DFT results

Q: What does ωB97M(2) with measured sublimation enthalpies give for the reaction MoOCl4(g) + 4/3 Al(CH3)3(g) → Mo(s) + 4/3 AlCl3(g) + CO(g) + 3/2 H2(g) + 3 CH3(g) (remark: the same calculation in ωB97M-V missed its lab check)?
A: The 298 K reaction enthalpy is 2.33 eV.